DFT results

Q: What does PBEsol ΔSCF on r2SCAN+rVV10 geometries give for a Cl atom (in ClMoO2; bonded to Mo) of the adsorbed product of the step O-H* + MoO2Cl2 → O-MoO2Cl* + HCl on hydroxylated rutile SnO2(110), with 4.7 terminal OH and 4.7 bridging OH per nm² (coverage 0.78 per nm²) (remark: its lab check passed, but had no case like this; the product may have lower forms)?
A: The Cl 2p3/2 binding energy (referenced to the vacuum level of the adsorbate-free surface, calibrated to one measured line) is 204.21 eV.

Q: What does r2SCAN ΔSCF on r2SCAN+rVV10 geometries give for a Cl atom (bonded to Ge of the surface) of reacted SiHCl3 (split into Cl2HSi (on Ge) and Cl (on Ge)) on bare Ge(100) slab with p(2×2) dimer buckling (coverage 0.78 per nm²) (remark: its lab check passed, but had no case like this; other products may be lower)?
A: The Cl 2p3/2 binding energy (referenced to the vacuum level of the adsorbate-free surface, calibrated to one measured line) is 203.14 eV.

Q: What does RPBE ΔSCF on r2SCAN+rVV10 geometries give for a Cl atom (in Cl2Si; bonded to Si, and to Ir of the surface) of reacted SiHCl3 (split into Cl2Si (on Ir and O), H (on O) and Cl (on Ir)) on Ir(111)-(2×2) with 0.25 ML of O in fcc sites (coverage 0.98 per nm²) (remark: its lab check passed, but had no case like this; other products may be lower)?
A: The Cl 2p3/2 XPS peak position on a Fermi-referenced binding-energy scale calibrated with one measured line is 198.96 eV.

Q: What does PBEsol ΔSCF on r2SCAN+rVV10 geometries give for a Cl atom (bonded to Si, and to Ni of the surface; one of 2 alike) of intact adsorbed SiH2Cl2 on bare Pnma-NiSi(010) (shortest cell edge along b) (coverage 0.89 per nm²) (remark: its lab check passed, but had no case like this; the thin slab distorts; the surface is metastable, as it has a lower form; at best metastable, as a reacted form is lower)?
A: The Cl 2p3/2 XPS peak position on a Fermi-referenced binding-energy scale calibrated with one measured line is 198.61 eV.

Task: estimate the r2SCAN ΔSCF on r2SCAN+rVV10 geometries result for a Cl atom (in Cl3Hf; bonded to Hf, and to 2 Mo of the surface) of the adsorbed product of the step HfCl4 → HfCl3* + Cl* on O(2×1)/Mo(110) with threefold-hollow adsorption at θ_O = 0.5 (coverage 0.89 per nm²) (remark: its lab check passed, but had no case like this; the product may have lower forms).
Answer: Cl 2p3/2 XPS peak position on a Fermi-referenced binding-energy scale calibrated with one measured line 198.80 eV

Task: estimate the r2SCAN ΔSCF on r2SCAN+rVV10 geometries result for a Cl atom (in Cl3MoO; bonded to Mo, and to 2 Cu of the surface) of reacted MoOCl4 (split into Cl3MoO (on Cu) and Cl (on Cu)) on bare Cu(111) surface (coverage 1.14 per nm²) (remark: its lab check passed, but had no case like this; other products may be lower).
Answer: Cl 2p3/2 XPS peak position on a Fermi-referenced binding-energy scale calibrated with one measured line 198.39 eV

Q: What does r2SCAN ΔSCF on r2SCAN+rVV10 geometries give for a Cl atom (no bond to the surface; accepting 3 H bonds from O) of reacted SiMeCl3 (split into CH3Cl2Si (on O) and Cl (with no bond to the surface)) on OH-terminated amorphous Al<sub>2</sub>O<sub>3</sub> (7.2 OH nm⁻²) (coverage 0.90 per nm²) (remark: its lab check passed, but had no case like this; one small patch, and a learned potential made the glass; the surface is metastable, as it has a lower form; other products may be lower)?
A: The Cl 2p3/2 binding energy (referenced to the vacuum level of the adsorbate-free surface, calibrated to one measured line) is 203.11 eV.

Task: estimate the r2SCAN ΔSCF on r2SCAN+rVV10 geometries result for a Cl atom (in Cl2MoO2; bonded to Mo, and to Ru of the surface) of reacted MoO2Cl2 (split into Cl2MoO (on Al and Ru) and O (on Al and Ru)) on bare RuAl(110) (coverage 1.00 per nm²) (remark: its lab check passed, but had no case like this; other products may be lower).
Answer: Cl 2p3/2 XPS peak position on a Fermi-referenced binding-energy scale calibrated with one measured line 198.77 eV

Task: estimate the r2SCAN ΔSCF on r2SCAN+rVV10 geometries result for a Cl atom (bonded to Al, and to In of the surface) of intact adsorbed AlCl3 on clean a-InGaZnO<sub>4</sub> slab (coverage 0.86 per nm²) (remark: its lab check passed, but had no case like this; one small patch, and a learned potential made the glass).
Answer: Cl 2p3/2 binding energy (referenced to the vacuum level of the adsorbate-free surface, calibrated to one measured line) 204.76 eV

Q: What does PBEsol ΔSCF on r2SCAN+rVV10 geometries give for a Cl atom (bonded to Sn; 1.4 Å above the adsorbate-free surface's top heavy atom; one of 3 alike) of intact adsorbed SnCl4 on α-cristobalite SiO2(101) with 4.9 single silanols per nm² (coverage 0.61 per nm²) (remark: its lab check passed, but had no case like this)?
A: The Cl 2p3/2 binding energy (referenced to the vacuum level of the adsorbate-free surface, calibrated to one measured line) is 205.17 eV.

Q: What does PBEsol ΔSCF on r2SCAN+rVV10 geometries give for a Cl atom (bonded to Si) of intact adsorbed SiH3Cl on clean NiAl(110) (coverage 1.08 per nm²) (remark: its lab check passed, but had no case like this; partly dissociated, with a bond stretched by over 18%; at best metastable, as a reacted form is lower)?
A: The Cl 2p3/2 XPS peak position on a Fermi-referenced binding-energy scale calibrated with one measured line is 199.05 eV.

Q: What does HSE06 ΔSCF on r2SCAN+rVV10 geometries give for a Cl atom (in Cl4Mo; bonded to Mo) of the adsorbed product of the step O-H* + MoCl5 → O-MoCl4* + HCl on hydroxylated monoclinic HfO<sub>2</sub>(-111) surface (2.3 terminal OH/nm², 2.3 bridging OH/nm²) (coverage 0.76 per nm²) (remark: its lab check passed, but had no case like this; the product may have lower forms)?
A: The Cl 2p3/2 binding energy (referenced to the vacuum level of the adsorbate-free surface, calibrated to one measured line) is 203.34 eV.

Task: estimate the HSE06 ΔSCF on r2SCAN+rVV10 geometries result for a Cl atom (in AlClH2N; bonded to Al; accepting an H bond from N) of the adsorbed product of the step N-AlMeCl* + NH3 → N-AlCl(NH2)* + CH4 (earlier: AlMe2Cl monomer binds at N-H and loses Me as CH4) on NH<sub>2</sub>- and NH-covered beta-phase Si<sub>3</sub>N<sub>4</sub>(0001) (6.0 and 6.0 per nm², respectively) (coverage 0.67 per nm²) (remark: its lab check passed, but had no case like this; the product may have lower forms).
Answer: Cl 2p3/2 binding energy (referenced to the vacuum level of the adsorbate-free surface, calibrated to one measured line) 202.51 eV

Q: What does PBEsol ΔSCF on r2SCAN+rVV10 geometries give for a Cl atom (bonded to Hf, and to Ru of the surface; one of 2 alike) of intact adsorbed HfCl4 on (2×2)-O_hcp/Ru(0001) at θ_O = 0.25 (coverage 0.99 per nm²) (remark: its lab check passed, but had no case like this)?
A: The Cl 2p3/2 XPS peak position on a Fermi-referenced binding-energy scale calibrated with one measured line is 198.64 eV.

Task: estimate the PBEsol ΔSCF on r2SCAN+rVV10 geometries result for a Cl atom (bonded to 3 W of the surface; one of 2 alike) of reacted SiH2Cl2 (split into SiH2 (on W) and 2 × Cl (on W)) on bare W(110) surface (coverage 0.88 per nm²) (remark: its lab check passed, but had no case like this; other products may be lower).
Answer: Cl 2p3/2 XPS peak position on a Fermi-referenced binding-energy scale calibrated with one measured line 199.74 eV

Task: estimate the r2SCAN ΔSCF on r2SCAN+rVV10 geometries result for a Cl atom (bonded to Nb; Cl-Nb 2.33 Å; one of 4 alike) of intact adsorbed NbCl5 on Si(100)-(2×1), with one H on each dimer atom (coverage 0.85 per nm²) (remark: its lab check passed, but had no case like this; less sure, as electrons probably drifted into a level that the hole pulls down).
Answer: Cl 2p3/2 binding energy (referenced to the vacuum level of the adsorbate-free surface, calibrated to one measured line) 203.69 eV